Q: What does SCAN give for a (11-20)-oriented film of AlB2 (roughly 8 angstroms thick)?
A: The electron work function is 4.89 eV.

Q: What does GGA-PBE give for orthorhombic Co2P(001) surface (13.1-Å-thick slab)?
A: The electron work function is 4.86 eV.